Calculated properties

As-doped Ge (Fd-3m, 3.4×10²⁰ cm⁻³, 0.781 at.% substitutional As) (periodic dopants in the neutral charge state, undoped r2SCAN lattice vectors, spin-orbit effects omitted, bottom of the conduction band taken at L) was studied in r²SCAN (remark: the same calculation in HSE06 missed its lab check; the Fermi level is uncertain; the sampled k-points may miss some valleys), where its ε<sub>F</sub> − ε<sub>v</sub> equals 0.719 eV and its blue shift of the absorption edge equals 0.354 eV.

Within ωB97X-D3(BJ), gaseous AsCl2(NCO)⁻ (doublet, anion of: dichloro(isocyanato)arsine) is found to have a highest Hirshfeld-partitioned spin population at a single Cl center of 0.06 and a Hirshfeld spin population on the isocyanato ligand of 0.11.

the gas-phase reaction HfCp2I2 → HfCp2I + I was studied in a collision-limit estimate on ωB97M(2)//PBE0-D3(BJ) (remark: not checked against measurements), where its log10 of the upper limit to the high-pressure-limit rate constant (s⁻¹) at 200 °C equals -17.5, its log10 of the upper limit to the high-pressure-limit rate constant (s⁻¹) at 300 °C equals -11.5 and its log10 of the upper limit to the high-pressure-limit rate constant (s⁻¹) at 400 °C equals -7.3.

gaseous CoF2(NH2) (name: amidodifluorocobalt) was studied in binary-encounter-Bethe (BEB) theory on Hartree-Fock orbitals with an ωB97M-V threshold (remark: not checked against measurements; Hartree-Fock's electronic state may differ from DFT's), where its total cross section for ionization by electron impact at 100 eV equals 6.78 Å², its total cross section for ionization by electron impact at 200 eV equals 6.20 Å², its total cross section for ionization by electron impact at 500 eV equals 4.14 Å² and its total cross section for ionization by electron impact at 1000 eV equals 2.66 Å².

A substitutional boron impurity in diamond-cubic Ge in No. 227 (lowest-energy configuration for each charge state) was studied in HSE06, where its Ω<sub>rel</sub> for q = -1 with E<sub>F</sub> at the valence-band maximum equals -22.9 Å^3, its relaxation volume at charge -1, Fermi level at the bottom of the conduction band equals -31.0 Å^3, its gradient of formation energy against tensile biaxial strain, (001) plane, charge -1, p-type limit (E<sub>F</sub> at VBM) equals 135 meV/% and its slope of defect formation energy vs. tensile strain, uniaxial stress along [110], charge -1, Fermi level at the valence band edge equals 66 meV/%.

The band of the umbrella of CH3 bonded to N (mixed with the antisymmetric deformation of CH3 bonded to Si; 2 modes per cell) at the reacting site before the step O-H* + O-SiMe2(NMe2)* → (O)2SiMe2* + HNMe2 (earlier: SiMe2(NMe2)2 binds at O-H and loses NMe2 as HNMe2) on amorphous SiO<sub>2</sub> with a surface OH density of 4.1 nm⁻² (1.5 nm² supercell) was studied in PBEsol (remark: such values missed their lab check in r2SCAN+rVV10; one small patch, and a learned potential made the glass), where its intensity-weighted band center in the harmonic approximation equals 1379 cm-1.

one additional H atom incorporated in an amorphous WN matrix (single cell, lowest-energy site, N neighbors at 1.03, 2.33 and 2.40 Å, no ZPE) was studied in RPBE on rescaled r²SCAN geometries (remark: not checked against measurements; a learned potential made the glass), where its solution energy E<sub>sol</sub> at the lowest-energy site (per atom, referenced to H<sub>2</sub> gas) equals -0.11 eV.

*RuO(CH<sub>3</sub>)F<sub>3</sub> + *H → *RuOF<sub>3</sub> + *CH<sub>4</sub> on Ru(0001) was studied in RPBE//rev-vdW-DF2 (remark: a much lower path may exist; the saddle is mainly another motion than the bond's breaking), where its transition-state energy relative to the separately adsorbed reactants equals 1.14 eV.

the dissociation of adsorbed HCl into adsorbed Cl and H on Al/Co-terminated CoAl(110) was studied in r²SCAN+rVV10//rev-vdW-DF2 (remark: not checked against measurements; the slab's lower magnetic state isn't used), where its energy of reaction with all species adsorbed separately equals -2.31 eV.

Within DD-r²SCAN, a silicon-for-zirconium substitution in m-ZrO<sub>2</sub> (total spin moment of 1 μB in the +1 charge state and 0 μB in the 0 charge state, with a metastable structure in the +1 charge state) is found to have a mass-weighted displacement ΔQ between charge states +1 and 0 of 2.57 amu^½ Å and a largest atomic displacement between the +1 and 0 charge states of 0.21 Å.

the gas-phase dissociative electron attachment e⁻ + LaCl3(NHMe2) → LaCl3⁻ + HNMe2 was studied in B2GP-PLYP-D3(BJ)//ωB97X-D3(BJ) (remark: not checked against measurements), where its thermochemical threshold at 0 K equals 0.09 eV.

InGaZnO<sub>4</sub> (R3m) with [Ge_Ga] = 7.7×10²⁰ cm⁻³ (6.25% of all Ga sites) (gallium and zinc occupying different crystal layers, neutral dopant superlattice, r2SCAN cell parameters of the undoped host, SOC excluded) was studied in LAK on r²SCAN geometries (remark: the same calculation in HSE06 missed its lab check), where its ε<sub>F</sub> − ε<sub>v</sub> equals 2.906 eV, its blue shift of the absorption edge equals 0.936 eV, its electron optical effective mass equals 0.390 m_e and its ω<sub>p</sub> (unscreened) equals 1.65 eV.

Within r²SCAN+rVV10, rutile TiO2 with 4 Sn for Ti in 8 formula units (one quasi-random cell, stress-free, space group Cm, the ideal rutile cell's axes a ≤ b) (remark: this method missed its lab check; the cell is polar, so this may be a frozen ferroelectric's response; undoped rutile TiO2 comes out much too soft) is found to have a polar soft-mode frequency ω<sub>SM</sub> along a of 97 cm-1, a polar soft-mode frequency ω<sub>SM</sub> along b of 97 cm-1, a frequency of the c-polarised soft phonon of 131 cm-1, a ratio of the soft-mode dielectric strength to the ionic permittivity along a of 0.15, a soft-mode fraction of the ionic dielectric tensor component ε<sub>ion</sub>,bb of 0.15 and a soft-mode dielectric strength normalised to the sum over all polar phonons (E ∥ c) of 0.34.

One He atom in amorphous-phase TiO<sub>2</sub> (closest guest–host pair He···O at 2.00 Å, in one cell's bottleneck, bounded by a ring of 4 Ti plus 4 O and centred 1.87 Å from the nearest atom of the glass without the guest) was studied in rev-vdW-DF2 on r²SCAN+rVV10 geometries (remark: not checked against measurements; a learned potential made the glass), where its gas permeation barrier, taken as the maximum insertion energy along the easiest path through the glass with respect to the free gas equals 1.34 eV and its energy barrier for diffusion along the easiest path through the glass (highest point minus lowest-energy site) equals 1.15 eV.

The reaction Ga-O + H2O → Ga-OH + H-O of one molecule with one Ga-O bond in amorphous-phase Ga<sub>2</sub>O<sub>3</sub> (single typical site: bond length 1.82 Å, Ga under attack with 4 O neighbors, departing O with 3 Ga neighbors and angles to the bond of 119° and 133°) was studied in r²SCAN on r²SCAN+rVV10 geometries (remark: not checked against measurements; a learned potential made the glass; other bonds change too; the search is unsure in glasses with a metal), where its E(pre-reaction complex) − E(empty glass) − E(free molecule) equals -0.59 eV.

A tantalum-for-germanium substitution in α-GeTe was studied in r²SCAN+rVV10 (remark: this charge state isn't settled), where its Bader charge on Ta for defect charge state q = -1 equals 1.07 e.

Within HSE06-D3(BJ)//r²SCAN+rVV10, the ligand transfer F* + SOCl2 → Cl* + SOFCl, which hands Cl to a top Hf atom (originally bonded to 6 F) on (100) HfF<sub>4</sub> surface (surface unit cell of 1.52 nm²) (remark: not checked against measurements) is found to have an adsorption energy of the reactant in the initial state, negative when bound of -1.13 eV, a reaction energy at infinite separation of both reactants and products of 0.13 eV, a ΔE<sub>rxn</sub> (separated reactants → adsorbed products, before desorption) of -0.19 eV and a product desorption energy of 0.31 eV.

Within harmonic transition-state theory on optB88-vdW//rev-vdW-DF2, the surface reaction CH<sub>3</sub>CH_ads → CH<sub>3</sub>_ads + CH_ads on Mo<sub>5</sub>Si<sub>3</sub>(110), Si termination (remark: the same calculation in rev-vdW-DF2 missed its lab check on barriers) is found to have a base-10 logarithm of the forward reaction rate constant in s⁻¹ at 200 °C of -4.0, a base-10 logarithm of the forward reaction rate constant in s⁻¹ at 300 °C of -1.0, a base-10 logarithm of the forward reaction rate constant in s⁻¹ at 400 °C of 1.1 and a common logarithm of the rate constant of the back reaction in s⁻¹ per site, at 300 °C and unit coverages of -2.5.

Within HSE06 (relaxed in HSE06), a substitutional fluorine impurity (F_O) in amorphous In-Ga-Zn-O of composition In:Ga:Zn = 4:2:3 (oxygen site, original nearest neighbors: Ga 1.80 Å, Zn 1.89 Å, In 2.14 Å) (remark: a learned potential made the glass; not checked against measurements; one site in one model; the ion has left its site, so it's more like an interstitial near a neutral vacancy) is found to have a (+1/−1) defect level below the bottom of the conduction band of -0.63 eV.

Within DD-PBE0, a substitutional chlorine impurity (Cl_O) in amorphous In-Ga-Zn-O of composition In:Ga:Zn = 5:1:6 (O site originally coordinated by three In at 2.14, 2.20 and 2.21 Å, Fermi level at the CBM, relative to ½Cl<sub>2</sub> and ½O<sub>2</sub>) (remark: a learned potential made the glass; not checked against measurements; one site in one model) is found to have a formation energy in charge state +1 of 1.23 eV.

Rh(PF<sub>3</sub>)(a) → Rh(a) + PF<sub>3</sub>(a) on the (111) face of rhodium was studied in optB88-vdW//rev-vdW-DF2 (remark: this method puts whole depositions too far uphill), where its energy of reaction with all species adsorbed separately equals -0.06 eV.

Within transition-state theory with Eckart tunneling on PBE0-D3(BJ)//ωB97X-D3(BJ), the gas-phase oxidative addition Ru(C2H5)Cp(CO) + HCl → RuH(C2H5)CpCl(CO) (remark: the same calculation in ωB97M-V missed its lab check on rates; may be far slower at low pressure) is found to have a log10(k<sub>∞</sub>/cm³ molecule⁻¹ s⁻¹) at 100 °C of -17.0, a log10(k<sub>∞</sub>/cm³ molecule⁻¹ s⁻¹) at 200 °C of -16.0, a log10(k<sub>∞</sub>/cm³ molecule⁻¹ s⁻¹) at 300 °C of -15.3 and a log10(k<sub>∞</sub>/cm³ molecule⁻¹ s⁻¹) at 400 °C of -14.8.

magnesium at the (001) twist boundary (Σ5) of fcc copper (solute coverage of 1.56 nm⁻²) was studied in RPBE (remark: the same calculation in r2SCAN missed its lab check), where its most negative segregation energy among the sites, from the most stable site in bulk Cu (negative = attractive) equals -0.41 eV.

Within PBE0-D3(BJ)//ωB97X-D3(BJ), the gas-phase dissociative ionization e⁻ + Sn(NEtMe) → Sn + NEtMe⁺ (rearranged) + 2 e⁻ (remark: not checked against measurements; an atom's spin-orbit lowering may be too small) is found to have a thermochemical threshold at 0 K of 7.69 eV.

the aqueous-phase attack of H2O on the oxide of SiGe (modeled by the SiF<sub>3</sub>-OGe(OH)<sub>3</sub> cluster) with rupture of the Si–O bond (model with 3 extra explicit waters, reacting associatively in pure water) was studied in B3LYP-D4/C-PCM (remark: this method missed its lab check), where its free energy difference at 25 °C between the two points that fix the ωB97M-V barrier (upper minus lower) equals 20.0 kJ/mol.

Within r²SCAN+rVV10, a top Hf atom (originally bonded to 6 F) carrying 1 NMe2 (the surface has 1 F fewer) on (100) HfF<sub>4</sub> surface (surface unit cell of 1.52 nm²) is found to have a QTAIM charge of the Hf atom of 2.75 e, a Σq_Bader over the ligands of -0.39 e, an outward movement of the Hf atom of 0.05 Å, a bond length from the Hf atom to its nearest bonded surface atom of 2.03 Å and a number of remaining Hf–surface bonds of 5.

Within r²SCAN+rVV10, the reaction H* + H* → H2(g) (recombinative desorption) at the two atoms of the upper terrace's last dimer (Ge-H and Ge-H) on H-covered Si(001)-2×1 with rebonded SB steps (4.73 nm² cell) (remark: not checked against measurements) is found to have a reaction energy to the separated products of 1.48 eV, a reaction energy to the adsorbed products, before desorption of 1.43 eV and a desorption energy of the gaseous product of 0.05 eV.

Within r²SCAN, a phosphorus-for-gallium substitution in zincblende GaAs (M<sub>tot</sub> = 0 μ_B at q = +2, M<sub>tot</sub> = 1 μ_B at q = +1) is found to have a mass-weighted displacement ΔQ between charge states +2 and +1 of 2.08 amu^½ Å and a largest atomic displacement between the +2 and +1 charge states of 0.10 Å.

Within DLPNO-CCSD(T)/CBS//B3LYP-D4 plus ωB97M-V/SMD solvation, the aqueous oxidation of the Si-Si bond of SiH3-SiH3 (a cluster model of silicon) by H2O2 with F⁻ (3 further explicit waters, etchant at 1 mol/L, its parts already together, multistep oxidation) (remark: this method missed its lab check) is found to have a Δ‡G at 25 °C (greatest increase from the reactants or any preceding local minimum) of 98.8 kJ/mol and a log10 of the Eyring rate constant per bond (s⁻¹) at 25 °C and 1 M preassociated etchant of -4.5.

Within LAK on r²SCAN geometries, a Ga atom (bonded to 5 O; 3.25 Å from the defect) at an O vacancy holding one H (charge -1; as H on metal; the missing O was bonded to 1 In, 1 Ga and 1 Zn; nearest metals Ga at 1.7 Å, In at 2.1 Å, Zn at 2.5 Å, Ga at 2.9 Å and Ga at 3.1 Å) in a-In–Ga–Zn–O with cation ratio In:Ga:Zn = 1:2:1 (remark: such values missed their lab check; a learned potential made the glass; it may ionize in a larger cell; metals trap two of the electrons, and in HSE06 such forms are almost never as stable as charge +1) is found to have a NQCC C_Q for Ga-71 of 8.5 MHz.

W substituting for one Mo atom at a depth of 1.5 Å in Si-terminated Mo<sub>3</sub>Si(110) was studied in rev-vdW-DF2, where its W height above the topmost atoms of the clean surface equals -1.53 Å, its off-center displacement of W equals 0.00 Å, its closest tungsten–molybdenum contact distance equals 2.46 Å, its closest tungsten–silicon contact distance equals 2.65 Å, its QTAIM charge of W equals 0.10 e and its maximum atomic displacement d<sub>max</sub> in the host equals 0.02 Å.

Within r²SCAN-D4//ωB97X-D3(BJ), gaseous Ni(MeCp)(OH) (name: hydroxo(methylcyclopentadienyl)nickel) (remark: not checked against measurements) is found to have a VIE of 7.67 eV and an adiabatic ionization energy of 7.37 eV.